Calculated properties

Calculations on CdZnTe2 [R3m] with WC (remark: without LO-TO splitting) yield a top optical phonon of 182 cm⁻¹.

Calculations on Ga<sub>2</sub>NI [P-6m2, no. 187] with r2SCAN+rVV10 yield a volume of 21.4 Å³ per atom.

With PET-OMat-S (machine-learned potential), we obtain for Ag<sub>3</sub>Cu<sub>3</sub>Sn<sub>2</sub> [R3m, no. 160] (remark: without LO-TO splitting) a top optical phonon of 160 cm⁻¹.

With PBEsol, we obtain for NbTiSi<sub>4</sub> [C2/m, no. 12] (-0.75% biaxial strain in the (001) plane) a density of states within about 0.4 eV of the Fermi level of 0.389 states/eV per atom, an energy relative to the unstrained cell of 1.083 meV/atom and a mean in-plane stress, positive in tension of -1.893 GPa.

With r²SCAN, we obtain for InAlO<sub>3</sub> [P6<sub>3</sub>/mmc, no. 194] (+2% biaxial strain in the (10-10) plane, other dimensions held) a lowest optical phonon at the zone centre (negative if imaginary) of 92.12 cm⁻¹.

With EAM (force field), we obtain for Mo<sub>5</sub>Ag [P2/m, no. 10] (-2% uniaxial strain along [001]) an energy relative to the unstrained cell of 5.643 meV/atom and a uniaxial stress, positive in tension of -5.595 GPa.

Calculations on Cs<sub>4</sub>SnS<sub>4</sub> [P-43m, no. 215] with PET-MAD-S 1.6 (machine-learned potential) yield a longitudinal speed of sound in a polycrystal of 2.679 km/s, a transverse speed of sound in a polycrystal of 1.546 km/s and an elastic Debye temperature of 151.5 K.

Calculations on PbBr<sub>2</sub> [R-3m, no. 166] with rVV10 (remark: without LO-TO splitting) yield a top optical phonon of 123 cm⁻¹.

With r²SCAN, we obtain for IrCu<sub>3</sub> [Cmmm, no. 65] (at 4 GPa) a volume of 12.4 Å³ per atom.

Calculations on GeCSi<sub>2</sub>O<sub>8</sub> [C2, no. 5] with PBE yield an energy of formation of -1.90 eV per atom.

Calculations on Fe<sub>5</sub>Ni<sub>2</sub> [C2/m, no. 12] with LDA yield a density of states within about 0.2 eV of the Fermi level of 0.925 states/eV per atom, a spin polarisation near the Fermi level of -63.46 % and a largest spin moment on one atom of 2.781 μB.

Calculations on YScGaN<sub>3</sub> [Imm2, no. 44] (+1.5% biaxial strain in the (001) plane) with PBEsol yield a volume of 12.1 Å³ per atom.